* CoPd3Ni2 (C2/m), (100) surface, 19.2 Å film: DFT (LDA) net magnetic moment μ 0.7 μB/atom